DFT results

| Compound | System | Method | Isotropic hyperfine parameter A_iso of ¹⁴N [MHz] | ¹⁴N anisotropic hyperfine constant b (A∥ = a + 2b) [MHz] | Quadrupolar coupling constant CQ for nitrogen-14 [MHz] | net unpaired spin inside the atomic Voronoi polyhedron [electrons] |
|---|---|---|---|---|---|---|
| β-silicon nitride | B–C defect pair (B_{Si}–C_{N}), charge -1, spin 1/2, on the N site with 3 Si at a mean 1.73 Å, about Cs symmetry, nucleus: N with 3 Si at 1.73 to 1.74 Å, 2.86 Å from the atom with the most spin, mean of 2 alike | PBEsol on HSE06 geometries | 5.07 | 3.27 | -1.84 | 0.062 |